Calculated properties

ZrTiMoPd(110) surface (F-43m, #216), d_slab = 9.1 Å by DFT (r2SCAN) => density of states within about 0.2 eV of the Fermi energy 0.766 states/eV per atom
CoPtSi (F-43m, #216) by DFT (r2SCAN) => density of states within about 0.4 eV of the Fermi energy 0.518 states/eV per atom
YAsS4 (P-1, #2) by PET-OMAD-S+D3(BJ) (machine-learned potential) => arithmetic mean of the Voigt and Reuss shear moduli 15.23 GPa, E_VRH 38.61 GPa, ν_H 0.268
CoRu3Ni4Si4 (Pm, #6) by DFT-PBEsol => volume per atom 11.5 Å³ per atom
Cd4Te3Se (Cm) by OFR2 => volume per atom 32.6 Å³ per atom
Fr2VOF5 (I4mm), (100) surface, 9.5 Å film by DFT (r2SCAN) => surface energy per unit area 0.15 J m⁻²
CoNi3Cu2(100) surface (Pmn21, #31), d_slab = 3.7 Å by DFT-PBEsol => surface energy per unit area 2.44 J m⁻²
TaVO5 (P4/n, #85) by sX-LDA => computed VBM–CBM gap 3.03 eV
Sc2InS (R-3m, #166), chlorine replacing sulfur, site fraction 1/7 by DFT (r2SCAN) => density of states within about 0.4 eV of the Fermi energy 0.461 states/eV per atom
Mg3Y3CuGe2(10-10) surface (P-62m, #189), d_slab = 6.2 Å by DFT (r2SCAN) (remark: doubtful) => density of states within about 0.2 eV of the Fermi energy 0.553 states/eV per atom
Cu2MoSe4 (I-42m, #121) by DFT (r2SCAN) (remark: doubtful: it includes the strain energy of another functional's geometry) => E_form -0.43 eV per atom
Hf2MnB2 (P4/mbm, #127), rhenium replacing manganese, site fraction 1/6 by hybrid DFT (HSE06) => density of states within about 0.4 eV of the Fermi energy 0.250 states/eV per atom